Simulation summary

With HSE06 ΔSCF on r2SCAN geometries, we obtain for an O atom (neighbours Ga at 1.89 Å (which has 4 O), Ga at 1.91 Å (4 O), Zn at 2.11 Å (4 O), Zn at 2.20 Å (4 O)) in amorphous oxide of Ga and Zn in the atomic ratio 2:1 (quenched structure 2, no defects) (remark: not checked against measurements; a learned potential made the glass) a ΔBE(O 1s) relative to the O mean in the defect-free film of 0.58 eV.